## wurtzite GaN alloyed with Zn and Zr at 8.33% and 8.33% of the cation sites, respectively, fully relaxed, single Ga$_{40}$Zn$_4$Zr$_4$N$_{48}$ SQS
r2SCAN+rVV10 results
remark: not checked against measurements
κ$_⊥$ (static, perpendicular to c, fixed strain): 10.41
static k value along c at fixed strain: 12.95

## displacement of one H$_2$O from aqueous [Ru(H$_2$O)$_6$]³⁺ by C$_4$H$_4$O$_4$²⁻ to form [Ru(C$_4$H$_5$O$_4$)(OH)(H$_2$O)$_4$]⁺, ligand, in any protonation state: succinate
r2SCAN-D4/SMD//B3LYP-D4 with no outer waters results
remark: the same calculation in ωB97M-V/SMD missed its lab check; the method's mean absolute error on like measurements is 8.8 log units
log10 of the association constant at 25 °C: 30.1

## h-BN (P63/mmc), vacancy of B next to interstitial H, at the measured lattice, charge -2, C1 symmetry, local vibrational mode: the only one, mainly a stretch of N-H
HSE06 results
remark: the structure may be metastable in r2SCAN; rough, as the stretch pulls hard on its neighbours
harmonic wavenumber ν̃: 2833 1/cm

## H2S adsorbed on bare Mo(110), coverage 0.89 per nm², intact
rev-vdW-DF2 results
remark: at best metastable, as a reacted form is lower in r2SCAN+rVV10
shortest S(adsorbate)-Mo(surface) bond length: 2.45 angstrom

## reaction C2* → 2 C* on Ru(0001) precovered with 11.8 F per nm², lateral cell area: 1.02 nm²
harmonic transition-state theory on rev-vdW-DF2 results
remark: this method missed its lab check on clean surfaces' barriers; the barrier may be too high, as the path starts above the reactants' lowest state
log10(k$_{rev}$/s⁻¹) at 300 °C, per site at unit coverages: -2.8

## gaseous RuMeF3, name: trifluoro(methyl)ruthenium
ωB97M-V//ωB97X-D3(BJ) results
remark: not checked against measurements; a ground state's spin is unsure; spin-contaminated; lacks the spin-orbit correction
adiabatic ionisation energy to the rearranged cation: 9.72 eV

## LaNiSi (I41md), r2SCAN structure
r2SCAN + Boltzmann transport with a constant mean free path results
remark: this method missed its lab check
1/(e·abs(mean R$_H$)) at 295 K: 4.00 ×10²² cm⁻³
Hall mobility μ$_H$ at 295 K per nanometer of mean free path: 0.759 cm² V⁻¹ s⁻¹

## gas-phase reaction Be(OtBu)2 → Be(OtBu) + OtBu
a collision-limit estimate on ωB97M-V//PBE0-D3(BJ) results
remark: not checked against measurements
log₁₀ of the upper-bound high-pressure-limit rate coefficient in s⁻¹ at 200 °C: -39.2
log₁₀ of the upper-bound high-pressure-limit rate coefficient in s⁻¹ at 300 °C: -29.1
log₁₀ of the upper-bound high-pressure-limit rate coefficient in s⁻¹ at 400 °C: -21.9

## aqueous half-reaction [Cu(C2O4)(H2O)4] + e⁻ ⇌ [Cu(C2O4)(H2O)]⁻ + 3 H2O, ligand, in any protonation state: oxalate
PBE0-D3(BJ)/SMD//B3LYP-D4 with 12 explicit outer waters results
remark: the method's mean absolute error on like measurements is 0.19 V
standard reduction potential on the SHE scale: -0.05 V

## loss of Cl⁻ from BCl(OH)$_2$ on gas-phase electron attachment to leave neutral B(OH)$_2$
CCSD(T)//ωB97X-D3(BJ) results
remark: not checked against measurements
0 K thermochemical threshold energy: 1.67 eV

## shorted MIM capacitor with a wurtzite Al$_{0.67}$Sc$_{0.33}$N(0001) dielectric and Al(111) electrodes, 8 cation planes thick, ordered alloy with zigzag chains of the rarer cation, fcc Al strained to fit the film, abrupt single-domain model, with 2/3 N added for each outermost cation at its top interface, polarized away from the top interface, planes counted from the interface that the polarization points away from
r2SCAN+rVV10 results
remark: not checked against measurements; an electrode reconstructed
local cation–anion polar displacement normal to the interface at cation plane 1: 0.51 angstrom
local cation–anion polar displacement normal to the interface at cation plane 2: 0.51 angstrom
local cation–anion polar displacement normal to the interface at cation plane 3: 0.51 angstrom
local cation–anion polar displacement normal to the interface at cation plane 4: 0.51 angstrom
local cation–anion polar displacement normal to the interface at cation plane 5: 0.51 angstrom
local cation–anion polar displacement normal to the interface at cation plane 6: 0.50 angstrom

## Hf$_5$Sb$_3$Zn (P6$_3$/mcm, No. 193), r2SCAN-relaxed structure
r2SCAN with spin–orbit coupling results
ρλ along the a axis at constant λ: 35.6 ×10⁻¹⁶ Ω m²
resistivity–mean free path product for transport along c, constant-λ approximation: 28.8 ×10⁻¹⁶ Ω m²
ρλ (constant λ, from direction-averaged σ): 33.0 ×10⁻¹⁶ Ω m²

## ZnInGaO4 (R3m), P on Ga's site
HSE06 results
remark: a further charge may be stable
upper limit of the stable charge-state range: 2 e
minimum stable charge q$_{min}$: 0.00 e

## cubic diamond (C), magnesium substitutional, charge 0, spin 1, about C3v symmetry, nucleus: C with 4 C at 1.53 to 1.54 Å, 3.7 Å from the atom with the most spin, mean of 6 alike
DD-PBE0 on HSE06 geometries results
isotropic HFCC for ¹³C: 2.74 MHz
dipolar part of the ¹³C hyperfine interaction, (A∥ − A$_{iso}$)/2: 0.78 MHz
Voronoi spin population of the atom: 0.009 electrons

## clean TiN(100) surface, tetrakis(dimethylamido)zirconium adsorbed on a full inhibitor layer of butanethiol (bound by BuSH → C4H9S* + ½ H2; 5.6 per nm²), slab cell with a surface area of 1.78 nm²
transition-state theory on optB88-vdW//r2SCAN+rVV10 results
remark: not checked against measurements; the reference layer relaxed to a lower form; with estimated vibrations
log10(k$_{des}$/s⁻¹) for molecular desorption at 150 °C: 11.4
log10(k$_{des}$/s⁻¹) for molecular desorption at 250 °C: 12.9

## amorphous oxide with a metal composition of In:Ga:Zn = 2:3:1, O atom (bonded to 1 In, 1 Ga and 2 Zn; 2.84 Å from the defect) at an O vacancy (charge +2; the missing O was bonded to 1 In and 2 Ga; nearest metals In at 2.2 Å, Ga at 2.2 Å, Ga at 2.3 Å, In at 3.4 Å and Zn at 3.4 Å)
HSE06 on r2SCAN geometries results
remark: such values missed their lab check; a learned potential made the glass
NQCC C_Q for ¹⁷O: -1.82 MHz

## gas-phase dissociative electron attachment e⁻ + AlBr3(py) → AlBr2(py)⁻ (as loosely held pieces) + Br, py: pyridine
PBE0-D3(BJ)//ωB97X-D3(BJ) results
remark: not checked against measurements; a ground state's spin is unsure
0 K thermochemical threshold energy: 3.05 eV

## wurtzite-structured Al$_{0.67}$Sc$_{0.33}$N(0001) thin film with tungsten-terminated WN(0001) top and bottom electrodes shorted together, 8 cation planes thick, ordered alloy with zigzag chains of the rarer cation, NiAs-type WN strained to fit the film, abrupt single-domain model, at the interface that the polarization points away from
r2SCAN+rVV10 results
remark: not checked against measurements
distance along the interface normal from the film's last cations to the 1st electrode layer: 2.47 angstrom
first-layer buckling of the electrode: 0.07 angstrom
Bader charge summed over the near half of the electrode, per interface area: 3.58 e/nm²
average net charge on the film's outermost nitrogen atoms from Bader analysis: -2.00 e
maximum height of the film's N atoms above its outermost cation plane: 0.88 angstrom

## the reaction SiHF* → SiF* + H* on Si-terminated C54-TiSi2(111)
rev-vdW-DF2 results
remark: this method missed its lab check; the surface itself rearranges
activation barrier relative to the adsorbed reactant: 0.58 eV

## BCl$_3$ adsorbate on the clean (110) face of rutile-structured SnO$_2$, adsorbed as the whole molecule, 0.78 per square nanometre
r2SCAN+rVV10 results
remark: at best metastable, as a reacted form is lower in r2SCAN+rVV10
Q$_{Bader}$(adsorbate), net: 0.25 e
VL shift upon adsorption: -0.07 eV

## GaN(10$\bar{1}$0) slab with a single H adsorbed on every top-layer N and a single NH$_2$ on every top-layer Ga, band of the Ga-N stretch of NH2 bonded to Ga (mixed with the antisymmetric Ga-N stretch of NH bonded to three Ga; skeletal bend at NH bonded to three Ga; 6 modes per cell), A$_{cell}$ = 1.0 nm²
r2SCAN+rVV10 results
intensity-weighted ⟨ν̃_harm⟩: 616 1/cm
vibrational wavenumber in the harmonic approximation with hydrogen exchanged for deuterium: 590 1/cm

## reactant complex for gas-phase abstraction from ScBr$_3$ by atomic hydrogen to give ScBr$_2$ and HBr, spin doublet
ωB97X-D3(BJ) results
relative entropy at 298 K and 1 bar (vs. separated reactants): -84.1 J/(mol K)
bond length d_Sc–H of the additional bond between the two reacting species: 1.97 angstrom
Sc–H Mayer BO (additional inter-reactant bond): 0.49
sum of Hirshfeld charges on the atoms of the first reactant: 0.00 e
net spin population on the first reactant fragment: 0.65

## gaseous Ti(C5Me5), name: (pentamethylcyclopentadienyl)titanium
binary-encounter-Bethe (BEB) theory on Hartree-Fock orbitals with an ωB97M-V threshold results
remark: not checked against measurements; Hartree-Fock's electronic state may differ from DFT's; a ground state's spin is unsure
electron-impact ionisation rate coefficient for Maxwellian electrons at kT = 2 eV: 4.7e-15 m³/s
electron-impact ionisation rate coefficient for Maxwellian electrons at kT = 3 eV: 1.7e-14 m³/s
electron-impact ionisation rate coefficient for Maxwellian electrons at kT = 5 eV: 6.3e-14 m³/s
electron-impact ionisation rate coefficient for Maxwellian electrons at kT = 10 eV: 2.4e-13 m³/s

## acetylacetone (enol) adsorbed on hydroxylated α-Al2O3(0001), with 15.3 bridging OH per nm², adsorbed as the whole molecule, 0.73 per square nanometre
RPA+rSE@PBEsol//r2SCAN+rVV10 results
remark: not checked against measurements
adsorbate binding energy E$_b$ (more negative = stronger binding): -0.77 eV

## AsGa, vacancy–silicon defect pair (V$_{As}$–Si$_{As}$), charge state +2
r2SCAN results
remark: such values missed their lab check; one k-point can split like atoms by about 0.3 eV
initial-state As 3d ΔBE referenced to the defect-free host (1 atom, distance to defect center 3.5 Å, algebraic minimum over 2 nonequivalent sites at that distance): 0.44 eV
initial-state As 3d core-level binding energy shift relative to the pristine crystal, averaged over 2 atoms at 3.5 Å from the defect center (higher value of 2 inequivalent site types at that distance): 0.52 eV
As 3d binding-energy shift from the defect-free crystal in the initial-state approximation (average of 2 atoms 4.5 Å from the defect center): 0.28 eV
initial-state As 3d core-level binding energy shift relative to the pristine crystal, averaged over 2 atoms at 5.3 Å from the defect center (lower value of 2 inequivalent site types at that distance): 0.20 eV
initial-state As 3d core-level binding energy shift relative to the pristine crystal, averaged over 2 atoms at 5.3 Å from the defect center (higher value of 2 inequivalent site types at that distance): 0.61 eV
As 3d binding-energy shift from the defect-free crystal in the initial-state approximation (average of 2 atoms 5.4 Å from the defect center): 0.61 eV

## bare RuAl(110), Si atom (bonded to N and 3 C) of intact adsorbed SiMe3(NMe2), coverage 1.00 per nm²
r2SCAN on r2SCAN+rVV10 geometries results
ground-state Bader charge of Si: 2.84 e

## gaseous GeF2I2⁻, doublet, anion of: difluorodiiodogermane
ωB97X-D3(BJ) results
Ge–F interatomic distance (central atom to ligand): 1.769 angstrom
Ge–I interatomic distance (central atom to ligand): 2.717 angstrom
bond angle ∠(F–Ge–F): 99 deg
θ(F–Ge–I): 100 deg
bond angle ∠(I–Ge–I): 149 deg

## amorphous oxide with a metal composition of In:Ga:Zn = 3:1:2, In atom (bonded to 6 O; 3.63 Å from the defect) at an O vacancy (charge 0; the missing O was bonded to 3 In; nearest metals In at 1.3 Å, In at 1.9 Å, In at 2.6 Å, In at 3.6 Å and Zn at 3.8 Å)
LAK on r2SCAN geometries results
remark: such values missed their lab check, which had only other elements; a learned potential made the glass
¹¹⁵In NQCC (C_Q): -215 MHz

## pristine Co(0001), surface Co atom (bonded to H and 9 Co; level with the adsorbate-free surface's top heavy atom; one of 3 alike) beside reacted EtSH (split into C2H5S (on Co) and H (on Co)), 1.19 nm⁻² coverage
r2SCAN on r2SCAN+rVV10 geometries results
remark: other products may be lower
ground-state Bader charge of Co: 0.11 e
Bader charge on Co in the core-hole state, including the charge of the hole: -0.02 e
site-resolved Co spin moment in the electronic ground state: 1.82 Bohr magnetons
Co atomic spin moment (core-hole state): 0.48 Bohr magnetons

## antimony adatom on a single layer of GaS in vacuum, with no substrate
r2SCAN+rVV10 results
stable charge state at midgap Fermi level: 0.00 e

## gas-phase reaction Si(NHMe)4 → SiH(NHMe)3 + HN=CH2
ωB97M-V//PBE0-D3(BJ) results
remark: not checked against measurements
enthalpy of activation at 298 K (one step): 330.1 kJ/mol
ΔG^‡ for one step at 298 K, 1 bar: 333 kJ/mol
ΔG^‡ for one step at 500 K, 1 bar: 334 kJ/mol
ΔG^‡ for one step at 700 K, 1 bar: 335 kJ/mol

## the gas-phase dissociative electron attachment e⁻ + PF2Cl → PFCl⁻ + F
B2GP-PLYP-D3(BJ)//ωB97X-D3(BJ) results
remark: not checked against measurements
0 K thermochemical threshold energy: 4.10 eV